Computed values

## AlN(10-10), with one F on each top Al and one H on each top N, surface Al atom (bonded to 3 N, and to Cl of the adsorbate; 1.5 Å below the adsorbate-free surface's top heavy atom) beside reacted BCl3 (split into BCl2F (with F from the slab, with no bond to the surface) and Cl (on Al)), coverage 1.08 per nm²
HSE06 ΔSCF on r²SCAN+rVV10 geometries results
remark: its lab check passed, but had no case like this; its calibration, in a metal, may not carry over; other products may be lower
core-level Al 2p3/2 binding energy (from the vacuum level of the adsorbate-free surface, calibrated to one measured line): 80.34 eV

## bare, unpassivated (0001) surface of the α polymorph of Al2O3, surface Al atom (bonded to 3 O, and to N of the adsorbate; 0.5 Å above the adsorbate-free surface's top heavy atom) beside the adsorbed product of the step SiH3* → SiH2* + H* (earlier: SiH3(NiPr2) dissociates at its bond to NiPr2), coverage 0.73 per nm²
r²SCAN ΔSCF on r²SCAN+rVV10 geometries results
remark: its lab check passed, but had no case like this; its calibration, in a metal, may not carry over; the product may have lower forms
core-level Al 2p3/2 binding energy (from the vacuum level of the adsorbate-free surface, calibrated to one measured line): 78.35 eV

## bare Al(111), surface Al atom (bonded to 8 Al, and to O of the adsorbate; level with the adsorbate-free surface's top heavy atom; one of 2 alike) beside the adsorbed product of the step OMe* → O* + CH3* (earlier: OMe is adsorbed alone), coverage 0.91 per nm²
PBEsol ΔSCF on r²SCAN+rVV10 geometries results
remark: its lab check passed, but had no case like this; the product may have lower forms
core-level Al 2p3/2 binding energy (from the Fermi level, calibrated to one measured line): 73.10 eV
core-level Al 2p3/2 binding-energy shift (relative to the substrate's own line): 0.46 eV

## Si(111):Cl with a single Cl on every topmost Si atom, Al atom (in C4H10AlO; bonded to O and C, and to Cl of the surface) of reacted AlMe2(OiPr) (split into C4H10AlClO (with Cl from the slab, with no bond to the surface) and CH3 (on Si)), coverage 0.87 per nm²
HSE06 ΔSCF on r²SCAN+rVV10 geometries results
remark: its lab check passed, but had no case like this; its calibration, in a metal, may not carry over; other products may be lower
core-level Al 2p3/2 binding energy (from the vacuum level of the adsorbate-free surface, calibrated to one measured line): 79.70 eV

## amorphous SiO2 with 4.1 OH per nm², Al atom (in C4H10AlO; bonded to O and C, and to 2 O of the surface) of the adsorbed product of the step O-H* + AlMe2(OiPr) → O-AlMe(OiPr)* + CH4, coverage 0.69 per nm²
HSE06 ΔSCF on r²SCAN+rVV10 geometries results
remark: its lab check passed, but had no case like this; one small patch, and a learned potential made the glass; the surface is metastable, as it has a lower form; its calibration, in a metal, may not carry over; the product may have lower forms
core-level Al 2p3/2 binding energy (from the vacuum level of the adsorbate-free surface, calibrated to one measured line): 79.60 eV